Calculated properties

According to DFT (LDA), Al2As3PSr3 (space group No. 5) (remark: doubtful: it includes the strain energy of another functional's geometry) has a formation energy of -1.01 eV per atom.
At the RPA@r²SCAN level, HfPtNi2 (space group P4/mmm) shows a formation energy of -0.74 eV per atom.
At the vdW-DF-cx level, Ga2MgSe2Te2 (space group No. 5) (remark: doubtful: it includes the strain energy of another functional's geometry) shows a formation energy of -0.59 eV per atom.
At the DFT-PBEsol level, La2Nb3Ru6Ta (space group No. 107) shows a formation energy of -0.22 eV per atom.
At the MACE-MPA-0 (machine-learned potential) level, BaCa2Zn2 (space group Cmmm) (remark: doubtful: it relaxed to a cell whose proportions differ from the given one's by over 8%) shows a formation energy of -0.18 eV per atom.
At the DFT-PBEsol level, NbO6Sr2Y (space group No. 12) shows a formation energy of -3.22 eV per atom.
According to DFT (LDA), Ga4InSb5 (space group No. 44) (remark: doubtful: it includes the strain energy of another functional's geometry) has a formation energy of -0.10 eV per atom.
According to BLYP, CMo2Sn (space group No. 187) has a formation energy of 0.28 eV per atom.